Computed values

Bi2Po2Te [P-3m1] was studied in r2SCAN+D4, where its cell volume per atom equals 37.1 Å³ per atom.

Within r2SCAN+rVV10, ScO(OH) [R3m] is found to have a cell volume per atom of 10.4 Å³ per atom.